Simulation summary

Task: estimate the DD-r2SCAN result for C on Si's site next to Te on Si's site in diamond cubic Si (space group Fd-3m) (net spin 1 μB at charge +1 and 0 μB at charge 0) (remark: such values missed their lab check).
Answer: emission width at 0 K (electron capture at charge +1) 0.15 eV and emission width at 0 K (hole capture at charge 0) 0.15 eV

Q: What does PBEsol ΔSCF on r2SCAN geometries give for a W atom (bonded to 1 C at 1.92 Å, 2 O at 2.00 to 2.15 Å and 5 W at 2.71 to 3.40 Å; bonded to the added C; 0.3 Å outside the electrode's outer plane that the polarization points towards) at C on O's site (in the electrode's outer plane that the polarization points towards) in a stack of o-phase Hf<sub>0.5</sub>Zr<sub>0.5</sub>O<sub>2</sub> with W(001) top and bottom electrodes and 6.0 added O per nm² (remark: atoms' shifts narrowly missed their lab check; one small model of the interface; the stack has a lower, rebuilt form; atoms move off their sites)?
A: The core-level W 4f binding-energy shift (relative to the same atom without the defect) is -0.06 eV, the initial-state part of the W 4f shift (relative to the same atom without the defect) is -0.18 eV and the final-state (screening) part of the W 4f shift (relative to the same atom without the defect) is 0.12 eV.

Q: What does PBEsol ΔSCF on r2SCAN+rVV10 geometries give for a surface Ti atom (bonded to 5 O, and to O of the adsorbate; 1.5 Å below the adsorbate-free surface's top heavy atom) beside the adsorbed product of the step O-H* + Ti(OEt)4 → O-Ti(OEt)3* + EtOH on OH-terminated anatase TiO<sub>2</sub>(001) (4.7 terminal OH nm⁻²) (at a coverage of 0.78/nm²) (remark: its lab check passed, but had no case like this; the real surface's full reconstruction is left out; the product may have lower forms; less sure for a transition metal in a compound)?
A: The core-level Ti 2p3/2 binding-energy shift (relative to the substrate's own line) is -0.14 eV.

Task: estimate the DD-r2SCAN result for Ti on Hf's site next to interstitial N in monoclinic HfO2 (space group P21/c) (net spin 0 μB at charge +1 and 1 μB at charge 0, in a metastable form at charge +1) (remark: a lower electronic state was found; one charge is never the lowest (negative U); the host also self-traps holes; such barriers missed their lab check, and real ones can be far lower).
Answer: classical capture barrier from the configuration-coordinate curves (hole capture at charge 0) 0.12 eV and Marcus capture barrier (hole capture at charge 0) 0.10 eV

Task: estimate the r2SCAN ΔSCF on HSE06 geometries result for an O atom (bonded to 1 Zn at 1.97 Å and 2 Hf at 2.00 to 2.18 Å; 3.5 Å from the defect's centre; 1.2 Å into the amorphous HfO2 from the interface) at an O vacancy (charge 0; 2.0 Å into the amorphous InGaZn4O7 from the interface) in a stack of a-HfO<sub>2</sub> on a-InGaZn<sub>4</sub>O<sub>7</sub> (remark: atoms' shifts narrowly missed their lab check; one small model of the interface; includes a wider rearrangement of the stack; atoms move off their sites).
Answer: core-level O 1s binding-energy shift (relative to the same atom without the defect) 0.78 eV

Q: What does DFT-r2SCAN give for a Ga atom (bonded to 4 O; 3.69 Å from the defect) at an O vacancy with one H 2.5 Å away (charge -1; as H on metal; the missing O was bonded to 3 Ga; the metals nearest to the vacant site are Ga at 1.1 Å, Ga at 1.6 Å, Ga at 2.5 Å, Ga at 3.1 Å and Ga at 3.4 Å) in amorphous Ga<sub>2</sub>O<sub>3</sub> (remark: not checked against measurements; a learned potential made the glass; metals trap two of the electrons; without the cell's charged background, about 0.2 eV higher per unit of positive charge; with the core hole its sign may differ)?
A: The initial-state Ga 1s binding-energy shift (relative to its element's mean in the defect-free film) is 0.21 eV and the initial-state Ga 1s binding-energy shift (relative to the same atom without the defect) is 0.02 eV.

Task: estimate the RPBE//rev-vdW-DF2 result for the reaction Pt(CH2CHCH2)* + O* → Pt* + CH2CH(CH2)O* on Pt(111) (remark: the saddle has no imaginary mode on a rigid slab; the saddle is only one stage's, and another may be higher; the barrier may be too low, as DFT didn't follow the whole path; DFT didn't follow the whole path).
Answer: activation barrier from the separately adsorbed reactants 2.54 eV

Task: estimate the PBEsol on rescaled r2SCAN geometries result for a free-standing 1.17 nm thick (101) film of Si1 Ta2 (space group I4/mcm) (atomic layers: 18, termination: Ta on Si (both surfaces), as-cut outer layer spacing: 0.34 Å).
Answer: density of states at the Fermi level 0.754 states/(eV atom)

Task: estimate the DFT-r2SCAN result for an O atom (bonded to 1 In, 1 Ga and 1 Zn; 3.44 Å from the defect) at interstitial H (charge +1; as a hydroxyl; nearest metals Zn at 2.6 Å, In at 2.7 Å, In at 3.0 Å, In at 3.0 Å and In at 3.0 Å) in amorphous 2:1:1 indium-gallium-zinc oxide (remark: not checked against measurements; a learned potential made the glass; includes a lasting rearrangement of the glass; without the cell's charged background, about 0.2 eV higher per unit of positive charge; with the core hole its sign may differ).
Answer: initial-state O 1s binding-energy shift (relative to its element's mean in the defect-free film) -0.01 eV and initial-state O 1s binding-energy shift (relative to the same atom without the defect) 0.33 eV

Q: What does LAK on r2SCAN geometries give for a Zn atom (bonded to 4 O; 3.29 Å from the defect) at interstitial H (charge -1; as H on metal; nearest metals Zn at 1.7 Å, Zn at 1.8 Å, Zn at 2.4 Å, Zn at 3.0 Å and Zn at 3.3 Å) in In-Zn-O in the amorphous phase (In:Zn at. ratio 1:3) (remark: such values missed their lab check; a learned potential made the glass; it may ionize in a larger cell; usually not the lowest form at this charge)?
A: The quadrupole coupling C_Q of ⁶⁷Zn is 24.4 MHz.

Q: What does BEEF-vdW on rev-vdW-DF2 geometries give for an ordered monolayer of the aminosilane C16H21NSi (O-H* + R-SiMe2(NMe2) → O-SiMe2R* + HNMe2, R = biphenyl-4-yl) on 4H-SiC(0001) with one OH on every top-layer Si atom (grafting density 3.05 molecules/nm², 2 per simulation cell) (remark: not checked against measurements; on the hexagonally stacked one of this polytype's two terraces)?
A: The reaction energy per molecule (from the uncoated surface and the gas, negative if favourable) is 0.20 eV.

Task: estimate the DFT-HSE06 result for a Sn substitutional on C (Sn<sub>C</sub>) in C1 N4 Si2 (space group Aea2) (remark: this charge state isn't settled).
Answer: distance from the Sn atom to its nearest neighbour, N (charge +2) 1.91 Å, displacement of the Sn atom from the lattice site (charge +2) 1.73 Å, distance from the Sn atom to its nearest neighbour, N (charge 0) 1.85 Å, displacement of the Sn atom from the lattice site (charge 0) 0.59 Å, distance from the Sn atom to its nearest neighbour, N (charge -1) 1.92 Å and displacement of the Sn atom from the lattice site (charge -1) 0.86 Å

Task: estimate the RPBE on r2SCAN+rVV10 geometries result for a (100)-oriented tetragonal Hf<sub>0.5</sub>Zr<sub>0.5</sub>O<sub>2</sub> film (P42/nmc) sandwiched between short-circuited nitrogen-terminated TiN(111) electrodes (8 cation planes thick, ordered alloy, clamped to the polar phase's lattice, pseudocubic indices, fourfold axis in the plane along the polar phase's long axis, rock-salt TiN strained to fit the film, abrupt single-domain model) (remark: not checked against measurements; the film didn't stay uniform, so its phase and any polarization are only the starting ones; an electrode reconstructed; an electrode reconstructed in the reference capacitor).
Answer: energy relative to the same capacitor with a polar film -80 meV per formula unit

Q: What does DFT-HSE06 give for Be on B's site next to C on B's site in h-BN (space group P63/mmc) (at the measured lattice, charge -1, spin 1/2, about Cs symmetry, nucleus: B with 3 N at 1.41 to 1.48 Å, 2.47 Å from the atom with the most spin)?
A: The quadrupole coupling eQVzz/h of ¹¹B is 3.12 MHz, the field-gradient asymmetry η is 0.24, the net spin on the atom (in its Voronoi cell) is 0.082 electrons, the net s spin on the atom (in its PAW sphere) is 0.003 electrons and the net p spin on the atom (in its PAW sphere) is 0.045 electrons.

Task: estimate the DD-r2SCAN result for interstitial H next to interstitial O in bixbyite In2O3 (space group Ia-3) (net spin 1 μB at charge +2 and 0 μB at charge +1, in a metastable form at charge +1) (remark: the pair isn't bound at some charges; the host also self-traps holes; such values missed their lab check).
Answer: vertical photoionization energy (hole release from charge +2) 2.70 eV

Task: estimate the harmonic transition-state theory on rev-vdW-DF2 result for the reaction Ru(Me-amd)2(CO)2* → Ru(Me-amd)2(CO)* + CO* on Ru(10-15) precovered with 5.9 Si per nm² (1.69 nm² cell, Me-amd: N,N'-dimethylacetamidinate) (remark: this method missed its lab check on clean surfaces' barriers; an adsorbed state may be short-lived; no saddle, as the path falls straight to the products; may be too fast, as any rise to the separated fragments isn't counted).
Answer: log10 of the forward rate constant in s⁻¹ (200 °C) 12.6, log10 of the forward rate constant in s⁻¹ (300 °C) 12.6 and log10 of the forward rate constant in s⁻¹ (400 °C) 12.6

Q: What does r2SCAN + harmonic transition-state theory give for a Si dangling bond (backed by two Si and one Ge, a model of the Pb1 centre) near the interface of SiO<sub>2</sub>/Si<sub>0.5</sub>Ge<sub>0.5</sub>(001) strained to Si (1.0 Å into the Si0.5Ge0.5 from interface 1, total charge 0, reaction: Si• + H2O → Si-OH + H) (remark: one path at one site in one model; the released atom ends up bonded, not free; an end point may not be fully relaxed; the products have a lower arrangement; the end differs between HSE06 and r2SCAN; only H's modes are counted; no tunnelling; not checked against measurements)?
A: The kinetic isotope effect on the reverse rate, hydrogen over deuterium (at 125 °C) is 2.4 and the kinetic isotope effect on the reverse rate, hydrogen over deuterium (at 400 °C) is 1.8.

Task: estimate the binary-encounter-Bethe (BEB) theory on G0W0 levels//ωB97X-D3(BJ) result for gaseous Si2H5 (name: disilanyl radical) (remark: not checked against measurements).
Answer: total electron-impact ionization cross section at 10 eV 0.242 Å², total electron-impact ionization cross section at 12 eV 0.683 Å², total electron-impact ionization cross section at 15 eV 2.18 Å², total electron-impact ionization cross section at 20 eV 4.70 Å², total electron-impact ionization cross section at 30 eV 7.81 Å² and total electron-impact ionization cross section at 50 eV 9.43 Å²

Q: What does DFT-r2SCAN give for a carbon vacancy near the interface of SiO<sub>2</sub> with the two polar faces of 4H-SiC in model 3 (3.8 Å into the 4H-SiC from interface 1, the Si face, (0001), of 4H-SiC against SiO2, at a site bonded to 4 Si, Fermi level at the VBM of 4H-SiC, against graphite) (remark: one site in one model; not checked against measurements)?
A: The formation energy (charge +2) is 2.54 eV, the formation energy (charge +1) is 3.40 eV, the formation energy (charge 0) is 4.54 eV, the formation energy (charge -1) is 6.74 eV and the formation energy (charge -2) is 9.08 eV.

Q: What does DFT-HSE06 give for Sb on a lattice site (Sb<sub>C</sub>) in cubic diamond (C) (charge 0, spin 1/2, about C3v symmetry, nucleus: C with 4 C at 1.53 to 1.57 Å, 2.97 Å from the atom with the most spin, mean of 3 alike) (remark: the cell is far too small for this state)?
A: The principal ¹³C hyperfine value (smallest in size) is 39.1 MHz, the principal ¹³C hyperfine value (middle in size) is 39.8 MHz, the principal ¹³C hyperfine value (largest in size) is 42.1 MHz and the core-polarization part of the isotropic ¹³C hyperfine coupling is 0.41 MHz.

Q: What does DFT-HSE06 give for Ga on Ge's site next to a vacancy of O in rutile GeO2 (space group P42/mnm) (charge 0, spin 1/2, about Cs symmetry, nucleus: O with 3 Ge at 1.85 to 1.94 Å, 3.32 Å from the atom with the most spin, mean of 2 alike) (remark: this charge is never the stable one)?
A: The net p spin on the atom (in its PAW sphere) is 0.013 electrons.

Q: What does HSE06//r2SCAN+rVV10 give for the reaction OH(surface) + HBr(g) → Br(surface) + H2O(g) on hydroxylated (0001) face of hexagonal-phase La<sub>2</sub>O<sub>3</sub> in a rearranged configuration with OH, after exchanging 5.0 OH per square nanometer for bromine (1.20 nm² supercell) (remark: not checked against measurements; a rebuilt layer, which a real surface needn't reach)?
A: The mean reaction energy (from zero up to this coverage) is -0.97 eV and the mean reaction energy (from 2.5 per nm² up to this coverage) is -0.67 eV.

Task: estimate the r2SCAN on r2SCAN+rVV10 geometries result for the reaction Si-O + CH3OH → Si-OCH3 + H-O of one molecule with one Si-O bond in Si<sub>28</sub>B<sub>6</sub>P<sub>4</sub>O<sub>75</sub> model of BPSG with three B and two P for every 14 Si (for one representative 1.6 Å Si–O bond, attacked Si coordinated by 4 O, leaving O by 2 Si, Si–O–Si angle 138°) (remark: the same calculation in r2SCAN+rVV10 missed its lab check on reaction energies; the glass is a bond-switching model).
Answer: reaction energy (from the free gas and the empty glass, negative if favourable) 0.84 eV

Q: What does HSE06 on r2SCAN geometries give for an O atom (bonded to 2 In and 2 Zn; 3.95 Å from the defect) at interstitial H (charge +1; as a hydroxyl; nearest metals In at 2.6 Å, In at 2.6 Å, In at 2.6 Å, In at 2.8 Å and Zn at 2.8 Å) in In-Zn-O in the amorphous phase (In:Zn at. ratio 5:1) (remark: such values missed their lab check; a learned potential made the glass; includes a lasting rearrangement of the glass; the sign means little, as η is near 1)?
A: The quadrupole coupling C_Q of ¹⁷O is 2.65 MHz.